Computed values

Compound  Case  Method  Remark  Quadrupole coupling C_Q of ¹⁷O [MHz]  Field-gradient asymmetry η
amorphous InGaZnO₄ generated with a cooling rate of 3 K/ps  O atom (bonded to 2 Ga and 2 Zn; 2.86 Å from the defect) at an O vacancy (charge 0; the missing O was bonded to 2 Ga and 1 Zn; nearest metals Zn at 1.4 Å, Ga at 1.6 Å, Ga at 2.6 Å, Ga at 3.2 Å and Zn at 3.5 Å)  r2SCAN  such values missed their lab check; a learned potential made the glass  3.87  0.56